DFT results

According to transition-state theory with Eckart tunneling on PBE0-D3(BJ)//ωB97X-D3(BJ), Rh(CH2CHCH2)(CO)2 + SiH4 → RhH(CH2CHCH2)(SiH3)(CO)2 (gas phase, oxidative addition) (remark: the same calculation in ωB97M-V missed its lab check on rates; a lower saddle may exist; part of the path wasn't followed, so the barrier may be higher; may be far slower at low pressure) has a log10 rate constant (cm3 molecule-1 s-1, 100 °C, high-P limit) of -14.4, a log10 rate constant (cm3 molecule-1 s-1, 200 °C, high-P limit) of -14.2, a log10 rate constant (cm3 molecule-1 s-1, 300 °C, high-P limit) of -14.0 and a log10 rate constant (cm3 molecule-1 s-1, 400 °C, high-P limit) of -13.9.
According to transition-state theory with Eckart tunneling on PBE0-D3(BJ)//ωB97X-D3(BJ), the vapor-phase ligand metathesis of Mo(CH3)Cl4 with Al(CH3)3 giving Mo(CH3)2Cl3 and Al(CH3)2Cl (remark: not checked against measurements; in ωB97M-V at 300 °C it's limited by collisions, so only an upper bound; overstated, as the saddle lies below the reactants) has a log10 rate constant (cm3 molecule-1 s-1, 100 °C, high-P limit) of -9.5, a log10 rate constant (cm3 molecule-1 s-1, 200 °C, high-P limit) of -9.5, a log10 rate constant (cm3 molecule-1 s-1, 300 °C, high-P limit) of -9.9 and a log10 rate constant (cm3 molecule-1 s-1, 400 °C, high-P limit) of -10.6.
According to transition-state theory with Eckart tunneling on PBE0-D3(BJ)//ωB97X-D3(BJ), the gas-phase abstraction V(N(CH3)2)4 + H → V(CH3NCH2)(N(CH3)2)3 + H2 (remark: not checked against measurements) has a log10 rate constant (cm3 molecule-1 s-1, 100 °C, high-P limit) of -9.8, a log10 rate constant (cm3 molecule-1 s-1, 200 °C, high-P limit) of -9.8, a log10 rate constant (cm3 molecule-1 s-1, 300 °C, high-P limit) of -9.8 and a log10 rate constant (cm3 molecule-1 s-1, 400 °C, high-P limit) of -9.8.
At the transition-state theory with Eckart tunneling on ωB97M-V//ωB97X-D3(BJ) level, the gas-phase protolysis SiF4 + (CH3)2NNH2 → SiF3NHN(CH3)2 + HF (remark: this method missed its lab check on rates) shows a log10 rate constant (cm3 molecule-1 s-1, 100 °C, high-P limit) of -28.6, a log10 rate constant (cm3 molecule-1 s-1, 200 °C, high-P limit) of -25.7, a log10 rate constant (cm3 molecule-1 s-1, 300 °C, high-P limit) of -23.7 and a log10 rate constant (cm3 molecule-1 s-1, 400 °C, high-P limit) of -22.3.
According to transition-state theory with Eckart tunneling on PBE0-D3(BJ)//ωB97X-D3(BJ), the gas-phase abstraction Ru(C2H5)Cp(CO)2 + O → Ru(C2H4)Cp(CO)2 + OH (remark: not checked against measurements) has a log10 rate constant (cm3 molecule-1 s-1, 100 °C, high-P limit) of -10.8, a log10 rate constant (cm3 molecule-1 s-1, 200 °C, high-P limit) of -11.1, a log10 rate constant (cm3 molecule-1 s-1, 300 °C, high-P limit) of -11.3 and a log10 rate constant (cm3 molecule-1 s-1, 400 °C, high-P limit) of -11.4.
According to transition-state theory with Eckart tunneling on ωB97M-V//ωB97X-D3(BJ), the gas-phase addition Mo((CH3)3CN)2Cl2 + BCl3 → Mo(BCl2NC(CH3)3)((CH3)3CN)Cl3 (remark: not checked against measurements; may be far slower at low pressure) has a log10 rate constant (cm3 molecule-1 s-1, 100 °C, high-P limit) of -18.7, a log10 rate constant (cm3 molecule-1 s-1, 200 °C, high-P limit) of -18.2, a log10 rate constant (cm3 molecule-1 s-1, 300 °C, high-P limit) of -17.8 and a log10 rate constant (cm3 molecule-1 s-1, 400 °C, high-P limit) of -17.5.
At the transition-state theory with Eckart tunneling on PBE0-D3(BJ)//ωB97X-D3(BJ) level, the gas-phase reaction WOClI3 + HI → WOI4 + HCl (remark: the same calculation in ωB97M-V missed its lab check on rates) shows a log10 rate constant (cm3 molecule-1 s-1, 100 °C, high-P limit) of -19.0, a log10 rate constant (cm3 molecule-1 s-1, 200 °C, high-P limit) of -18.0, a log10 rate constant (cm3 molecule-1 s-1, 300 °C, high-P limit) of -17.3 and a log10 rate constant (cm3 molecule-1 s-1, 400 °C, high-P limit) of -16.8.
At the transition-state theory with Eckart tunneling on PW6B95-D3(BJ)//ωB97X-D3(BJ) level, the gas-phase ligand exchange Nb(N(CH3)2)5 + BH3 → NbH(N(CH3)2)4 + BH2N(CH3)2 (remark: not checked against measurements; in ωB97M-V at 300 °C it's limited by collisions, so only an upper bound; overstated, as the saddle lies below the reactants) shows a log10 rate constant (cm3 molecule-1 s-1, 100 °C, high-P limit) of -9.2, a log10 rate constant (cm3 molecule-1 s-1, 200 °C, high-P limit) of -9.2, a log10 rate constant (cm3 molecule-1 s-1, 300 °C, high-P limit) of -9.1 and a log10 rate constant (cm3 molecule-1 s-1, 400 °C, high-P limit) of -9.1.